Calculated properties

* LuNi2Al in Fm-3m: PBEsol, fully quasi-harmonic mean linear thermal expansion at 300 K in the full quasi-harmonic approximation by PBEsol 15.2 10⁻⁶/K
* thorium antimonide ThSb in Fm-3m, No. 225: PBEsol, fully quasi-harmonic mean linear thermal expansion at 300 K in the full quasi-harmonic approximation by PBEsol 7.2 10⁻⁶/K
* rock-salt SnAs in Fm-3m: PBEsol, fully quasi-harmonic mean linear thermal expansion at 300 K in the full quasi-harmonic approximation by PBEsol 18.9 10⁻⁶/K